Calculated properties

We ran HSE06 on r2SCAN geometries on an extra Zn atom in silicon-rich hydrogenated amorphous silicon nitride (SiN:H) with 13% H (charge 0, mean over cells' lowest sites) (remark: not checked against measurements; the glass is a bond-switching model) and found that its insertion energy relative to an isolated Zn atom is -0.11 eV.

When the zirconium vacancy in ordered Hf$_{0.5}$Zr$_{0.5}$O$_2$ (space group Pc) (total spin moment of 0 μB in the -2 charge state and 1 μB in the -3 charge state, with a metastable structure in the -3 charge state) is calculated with HSE (remark: one charge is never the lowest (negative U)), the (3−/2−) level relative to the valence band maximum is 2.18 eV and the (3−/2−) level's depth below the conduction band minimum is 3.44 eV.

We ran optB88-vdW//rev-vdW-DF2 on CH$_3$C(CH$_2$)(CH$_3$)NH$_2$* + O* → CH$_3$C(CH)(CH$_3$)NH$_2$* + OH* on Ru(0001) (remark: not checked against measurements) and found that its ΔE$_{rxn}$ (species adsorbed separately) is 0.44 eV.

We ran RPBE on TaB (space group Cmcm) (remark: not checked against measurements) and found that its a-axis ρ₀λ figure of merit in the constant-mean-free-path approximation is 19.3 ×10⁻¹⁶ Ω m², its ρ₀λ product along b (constant mean free path approximation) is 13.0 ×10⁻¹⁶ Ω m², its ρ₀λ product along c (constant mean free path approximation) is 13.0 ×10⁻¹⁶ Ω m² and its direction-averaged ρ₀λ product (constant mean free path approximation) is 14.6 ×10⁻¹⁶ Ω m².

We ran rev-vdW-DF2 on the reaction cyclo[C(CH)CHCHCHCH]* → cyclo[C(C)CHCHCHCH]* + H* on Rh(211) (remark: this method missed its lab check) and found that its E$_a$ from the adsorbed reactant is 0.21 eV.

When 6H-CaAlSi (space group P63/mmc) (r2SCAN structure) is calculated with HSE06 + Boltzmann transport with a constant mean free path (remark: not checked against measurements), the three-axis average of the transverse orbital MR at a field-mean free path product of 100 T nm is 1.5 %, the three-axis average of the transverse orbital MR at a field-mean free path product of 1000 T nm is 57 %, the longitudinal orbital MR (three-axis average, field × mean free path = 100 T nm) is 0.37 % and the longitudinal orbital MR (three-axis average, field × mean free path = 1000 T nm) is 8.1 %.

We ran r²SCAN on an O atom (bonded to 3 In; to 3 In and 1 Ga without the defect; 2.90 Å from the defect) at interstitial H (charge +1; as a hydroxyl; nearest metals In at 2.6 Å, In at 2.6 Å, In at 2.9 Å, In at 3.2 Å and Ga at 3.4 Å) in amorphous indium-gallium oxide (2:1 In:Ga) (remark: such values missed their lab check; a learned potential made the glass) and found that its ¹⁷O quadrupolar coupling constant C_Q is 2.32 MHz and its quadrupole asymmetry parameter η is 0.09.

When the reaction AlH(CH3)2Br* → AlH(CH3)Br* + CH3* on Al-terminated Al3Ti(110) is calculated with RPBE//rev-vdW-DF2 (remark: the saddle is mainly another motion than the bond's breaking), the E$_a$ from the adsorbed reactant is 0.25 eV.